First-principles data

When Ta3Ni5Si in P63/mcm, no. 193 (partner: Al(111)) is calculated with a learned potential, on a structure that it relaxed and DFT didn't, the adhesion work with the aluminum (111) surface predicted by a machine-learned interatomic potential on its own optimized geometry, without DFT optimization is 4.45 J m-2.